{"compound": "an O vacancy near the interface of Al2O3 on As-terminated In0.5Ga0.5As(001)", "system": "5.2 Å into the amorphous Al2O3 from interface 1, the upper As-terminated (001) face of In0.5Ga0.5As against Al2O3, total charge 0, reaction: the O vacancy + H2 → 2 H on its cations", "method": "HISS", "remark": "one path at one site in one model; not checked against measurements", "forward barrier [eV]": 0.43, "reverse barrier [eV]": 2.06, "reaction energy (final less initial state) [eV]": -1.63}
{"compound": "regular Si-O bond near the interface of nitrided SiO2 on Si0.75Ge0.25(110) strained to Si", "system": "0.0 Å into the amorphous SiO2 from interface 1, total charge 0, reaction: among the atoms of Si-O + H2, a step that breaks H-H and forms Si-H and O-H", "method": "r²SCAN+rVV10", "remark": "one path at one site in one model; a more direct path may be much lower; not checked against measurements", "forward barrier [eV]": 1.78, "reverse barrier [eV]": 0.55}